Calculated properties

At the PBE level, rhombohedral CoAl2CrO6 [R3] shows a mass density of 4.78 g/cm^3 and a crystal binding energy relative to isolated atoms of 5.66 eV atom⁻¹.
At the r2SCAN+rVV10 level, monoclinic Bi2MnO3F3 [Pc] shows a mass density of 8.02 g/cm^3 and a crystal binding energy relative to isolated atoms of 4.35 eV atom⁻¹.
According to r2SCAN, GdPdAs [R3m] has a mass density of 9.07 g/cm^3, an energy relative to competing phases of 37 meV per atom, a crystal binding energy relative to isolated atoms of 4.90 eV atom⁻¹ and a DOS at the Fermi level of 0.12 per eV per atom.
According to r2SCAN, CdTl3 [Pm-3m] has a mass density of 10.68 g/cm^3, an energy relative to competing phases of 62 meV per atom, a crystal binding energy relative to isolated atoms of 1.76 eV atom⁻¹ and a DOS at the Fermi level of 0.53 per eV per atom.
According to r2SCAN+U, monoclinic Mn2Al2O7 [C2/m] has a mass density of 4.15 g/cm^3.
According to r2SCAN, orthorhombic Hf3Ni2Os3B2 [Cmmm] has a mass density of 15.42 g/cm^3, an energy relative to competing phases of 15 meV per atom, a crystal binding energy relative to isolated atoms of 7.16 eV atom⁻¹ and a DOS at the Fermi level of 0.24 per eV per atom.
According to r2SCAN, monoclinic MnCrSe2 [C2/m] has a mass density of 5.55 g/cm^3, an energy relative to competing phases of 56 meV per atom and a crystal binding energy relative to isolated atoms of 3.73 eV atom⁻¹.
At the r2SCAN+rVV10 level, triclinic EuB2OF6 [P-1] shows a mass density of 4.56 g/cm^3, an energy relative to competing phases of 41 meV per atom and a crystal binding energy relative to isolated atoms of 5.67 eV atom⁻¹.
According to r2SCAN, rhombohedral MgPdO3 [R-3] has a mass density of 5.64 g/cm^3, an energy relative to competing phases of 17 meV per atom and a crystal binding energy relative to isolated atoms of 4.37 eV atom⁻¹.
According to PBE, hexagonal ScRhB [P-62m] has a mass density of 6.75 g/cm^3, an energy relative to competing phases of 103 meV per atom, a crystal binding energy relative to isolated atoms of 6.14 eV atom⁻¹ and a DOS at the Fermi level of 0.35 per eV per atom.
According to r2SCAN, tetragonal Sc2Rh5AlB2 [P4/mbm] has a mass density of 8.29 g/cm^3, an energy relative to competing phases of -85 meV per atom, a crystal binding energy relative to isolated atoms of 6.14 eV atom⁻¹ and a DOS at the Fermi level of 0.25 per eV per atom.
At the PBE level, monoclinic Li4VO4F [Cc] shows a mass density of 2.49 g/cm^3, an energy relative to competing phases of 2 meV per atom and a crystal binding energy relative to isolated atoms of 5.05 eV atom⁻¹.
According to r2SCAN, tetragonal Mn6PtGa [P4/mmm] has a mass density of 8.57 g/cm^3, a crystal binding energy relative to isolated atoms of 3.76 eV atom⁻¹ and a DOS at the Fermi level of 0.61 per eV per atom.
According to LDA, hexagonal KYbO2 [P63/mmc] has a mass density of 6.99 g/cm^3 and a DOS at the Fermi level of 1.46 per eV per atom. In the lab, KYbO2 (α-NaFeO2 type, R-3m) shows a density of 6.61 g/cm³ (X-ray density).
At the r2SCAN level, tetragonal Ni9Sn [P4/mmm] shows a mass density of 9.47 g/cm^3, an energy relative to competing phases of 32 meV per atom, a crystal binding energy relative to isolated atoms of 4.54 eV atom⁻¹ and a DOS at the Fermi level of 1.06 per eV per atom.
At the r2SCAN+rVV10 level, rhombohedral PdRuF6 [R-3] shows a mass density of 5.27 g/cm^3, an energy relative to competing phases of -45 meV per atom and a crystal binding energy relative to isolated atoms of 3.85 eV atom⁻¹.
At the r2SCAN+D4 level, triclinic Si2H5Cl2 [P1] shows a mass density of 1.36 g/cm^3 and an energy relative to competing phases of 113 meV per atom.
According to PBE, Rh3SnB [Pm-3m] has a mass density of 10.24 g/cm^3, a crystal binding energy relative to isolated atoms of 5.70 eV atom⁻¹ and a DOS at the Fermi level of 0.32 per eV per atom.
At the r2SCAN+rVV10 level, cubic Cs2ThUSe6 [Fm-3m] shows a mass density of 5.94 g/cm^3, an energy relative to competing phases of 69 meV per atom and a crystal binding energy relative to isolated atoms of 4.56 eV atom⁻¹.
At the PBE level, monoclinic AgAsS2 [P21/c] shows a mass density of 4.33 g/cm^3, an energy relative to competing phases of 42 meV per atom and a crystal binding energy relative to isolated atoms of 2.99 eV atom⁻¹. When AgAsS2 (smithite, C2/c) is measured, the density is 4.88 g/cm³ (directly measured on mineral).
At the PBE level, trigonal TiVSn [P-3m1] shows a mass density of 6.87 g/cm^3, an energy relative to competing phases of 97 meV per atom, a crystal binding energy relative to isolated atoms of 4.76 eV atom⁻¹ and a DOS at the Fermi level of 0.87 per eV per atom.
At the r2SCAN+U level, NaCoTiO4 [P21/m] shows a mass density of 4.02 g/cm^3 and an energy relative to competing phases of 40 meV per atom.
According to r2SCAN, tetragonal BiMnRuO6 [P42nm] has a mass density of 7.34 g/cm^3 and a crystal binding energy relative to isolated atoms of 4.56 eV atom⁻¹.
According to r2SCAN+rVV10, hexagonal NaSrP [P-62m] has a mass density of 3.13 g/cm^3, an energy relative to competing phases of -85 meV per atom and a crystal binding energy relative to isolated atoms of 3.21 eV atom⁻¹.